DFT results

LDA gives V_Al⁰ (site 5 of 5) in monoclinic Al5NAs4 (Cm) (50-atom supercell, elemental reference states) (remark: doubtful: it includes the strain energy of another functional's geometry) an E_f of 2.72 eV.

HSE06 predicts that V_Cr⁰ in tetragonal MoCr4 (I4/m) (25-atom cell, Mo-rich growth conditions) (remark: doubtful: it includes the strain energy of another functional's geometry) has an E_f of 3.69 eV.

MS1 gives V_Na⁰ in orthorhombic NaTl3Br4 (Cmmm) (32-atom supercell, elemental reference states) (remark: doubtful: it includes the strain energy of another functional's geometry) an E_f of 3.33 eV.

r²SCAN+rVV10 predicts that V_Ti⁰ (site 1 of 2) in rhombohedral Ti3CoS6 (R-3) (30-atom supercell, elemental reference states) (remark: doubtful: it includes the strain energy of another functional's geometry) has an E_f of 4.49 eV.

r²SCAN+SOC predicts that a neutral Sc-on-Au antisite (8-fold site) in Sc5RhAu4 (P4/mmm) (40-atom cell, from the pure elements) (remark: doubtful: it includes the strain energy of another functional's geometry) has an E_f of 1.87 eV.

r²SCAN+D3(BJ)+SOC predicts that V_Na⁰ in trigonal NaIrS2 (P-3m1) (36-atom supercell, elemental reference states) has an E_f of 2.35 eV.

LDA predicts that P_In⁰ (site 2 of 4) in rhombohedral ordered In0.8Al0.2P0.2Sb0.8 (R3m) (30-atom supercell, elemental reference states) (remark: doubtful: it includes the strain energy of another functional's geometry) has an E_f of 2.28 eV.

OFR2 predicts that V_As⁰ in trigonal BaTiAs2O8 (P-3) (36-atom supercell, elemental reference states) (remark: doubtful: it includes the strain energy of another functional's geometry) has an E_f of 6.71 eV.

AM05 gives Ti_i⁰ in rhombohedral TiNbC (R3m) (24-atom supercell, elemental reference states) (remark: doubtful: it includes the strain energy of another functional's geometry) an E_f of 4.14 eV.

rVV10 predicts that Ge_Sn⁰ in monoclinic SnGeSe3 (P21/c) (40-atom supercell, elemental reference states) has an E_f of 0.53 eV.

HSE06 predicts that V_Si⁰ (site 1 of 4) in H-type lanthanum pyrosilicate (44-atom supercell, elemental reference states) (remark: doubtful: it includes the strain energy of another functional's geometry) has an E_f of 12.06 eV.

HSE06 gives Tl_Fr⁰ in tetragonal FrTl2Cl3 (I4/mmm) (30-atom supercell, elemental reference states) (remark: doubtful: it includes the strain energy of another functional's geometry) an E_f of 1.66 eV.

r²SCAN gives C_i⁰ in monoclinic Ca3Pt2Ge3 (P21/m) (32-atom supercell, elemental reference states) an E_f of 2.64 eV.

PBEsol gives O_i⁰ in tetragonal ordered GaP0.8Sb0.2 (I-4) (30-atom supercell, elemental reference states) an E_f of -1.54 eV.

optPBE-vdW gives La_Mg⁰ (14-fold site) in tetragonal Mg3La4Ag (P4/mmm) (32-atom supercell, elemental reference states) (remark: doubtful: it includes the strain energy of another functional's geometry) an E_f of 0.74 eV.

PBEsol gives V_Ir⁰ (site 1 of 3) in tetragonal ordered YIr2Ge1.5Si0.5 (P-4m2) (30-atom supercell, elemental reference states) an E_f of 1.47 eV.

r²SCAN gives Pt_Cu⁰ in orthorhombic Pt2CuAl6 (Immm) (36-atom supercell, elemental reference states) an E_f of -2.31 eV.

r²SCAN gives a neutral Al interstitial in Al3N2As (P3m1) (48-atom cell, from the pure elements) an E_f of 2.87 eV.

r²SCAN gives a neutral O interstitial in Ga5N2As3 (C2) (30-atom cell, from the pure elements) an E_f of -1.10 eV.

PBEsol predicts that In_P⁰ (site 1 of 3) in monoclinic In6N2P3Sb (Pm) (24-atom supercell, elemental reference states) has an E_f of 2.27 eV.

PBEsol gives V_Bi⁰ in hexagonal Sc3Hf3MnBi2 (P-62m) (27-atom supercell, elemental reference states) an E_f of 3.29 eV.

optB88-vdW predicts that Cu_i⁰ in monoclinic ordered In0.2Ga0.2Al0.6As (Cm) (30-atom supercell, elemental reference states) (remark: doubtful: it includes the strain energy of another functional's geometry) has an E_f of 2.29 eV.

LDA gives V_K⁰ (6-fold site) in rhombohedral tetrapotassium cadmium hexachloride (R-3c) (44-atom supercell, elemental reference states) (remark: doubtful: it includes the strain energy of another functional's geometry) an E_f of 5.45 eV.

MACE-MPA-0 (machine-learned potential) gives V_Se⁰ (site 7 of 9) in trigonal ordered PtSe1.8Te0.2 (P3m1) (45-atom supercell, elemental reference states) (remark: doubtful: it includes the strain energy of another functional's geometry) an E_f of 1.44 eV.

r²SCAN predicts that V_Br⁰ (site 1 of 3) in monoclinic Li3Tl2Br5 (C2/m) (30-atom supercell, elemental reference states) has an E_f of 3.92 eV.

MACE-MPA-0 (machine-learned potential) gives Sn_Tl⁰ in monoclinic Tl2Sn2S3 (C2/c) (28-atom supercell, elemental reference states) an E_f of 0.09 eV.

r²SCAN+D3(BJ)-ATM predicts that a neutral Cl vacancy (site 1 of 2) in Na2LiScCl6 (R3) (40-atom cell, from the pure elements) (remark: doubtful: it includes the strain energy of another functional's geometry) has an E_f of 4.59 eV.

HSE06 predicts that V_Se⁰ in a sheet of ordered LaSe0.5S0.5Te2 (32-atom supercell, elemental reference states) (remark: doubtful: it includes the strain energy of another functional's geometry) has an E_f of 3.96 eV.

PBEsol predicts that V_Na⁰ in orthorhombic Na2Pd3O4 (Immm) (36-atom supercell, elemental reference states) has an E_f of 2.04 eV.

HSE06 gives V_Pd⁰ (next to 4 Se and 2 Sn) in trigonal Pd2SnSe3 (P-3) (36-atom supercell, elemental reference states) (remark: doubtful: it includes the strain energy of another functional's geometry) an E_f of 0.89 eV.

rVV10 predicts that V_Lu⁰ (5-fold site) in monoclinic Lu4B3C4 (P2/m) (44-atom supercell, elemental reference states) (remark: doubtful: it includes the strain energy of another functional's geometry) has an E_f of 4.93 eV.

r²SCAN gives V_Pt⁰ in trigonal PtAuGa2 (P-3m1) (36-atom supercell, elemental reference states) an E_f of 1.70 eV.